DFT results

formula	case	functional	remark	dissociation energy at 0 K [eV]
the gas-phase dissociation IrCp(SMe2)⁻ → Ir(SMe2)⁻ + Cp	-	ωB97M-V//ωB97X-D3(BJ)	not checked against measurements; a ground state's spin is unsure	3.75
gas-phase dissociation LaCl2(NEtMe)⁻ → LaCl2 + NEtMe⁻	-	ωB97M-V//ωB97X-D3(BJ)	not checked against measurements	4.11
rearranged CoOCl2⁺ → CoOCl⁺ + Cl (gas phase)	-	ωB97M-V//ωB97X-D3(BJ)	not checked against measurements; unsure, as CCSD(T) disagrees; a ground state's spin is unsure	2.36
the gas-phase dissociation GeCl3(StBu)⁻ → GeCl2(StBu)⁻ + Cl	-	ωB97M-V//ωB97X-D3(BJ)	not checked against measurements	2.01
gas-phase dissociation ZnH(hmds)⁻ → Zn(hmds) + H⁻	hmds: bis(trimethylsilyl)amido	ωB97M-V//ωB97X-D3(BJ)	not checked against measurements; the ion is at best metastable	2.72
cleavage of free MnI(CO)4⁺ into Mn(CO)4 and I with the charge retained on the I fragment	-	ωB97M-V//ωB97X-D3(BJ)	not checked against measurements; includes a large, rough spin-orbit shift; far from the other functionals; a ground state's spin is unsure	5.80
gas-phase dissociation IrMeF⁻ (rearranged) → IrMe + F⁻	-	ωB97M-V//ωB97X-D3(BJ)	not checked against measurements; unsure, as CCSD(T) disagrees; includes a large, rough spin-orbit shift; a ground state's spin is unsure	2.81
gas-phase fragmentation of the SnF4(NH3)⁻ anion to SnF4⁻ and neutral NH3	-	ωB97M-V//ωB97X-D3(BJ)	not checked against measurements	0.19